Br₂Cl₄Rb₂Te (I4/mmm), -0.8% uniaxial strain parallel to [110] | PBEsol | volume per atom 31 A^3/atom
Pb₃Se₅TeZn₃ (P3m1) | PBEsol | volume per atom 30 A^3/atom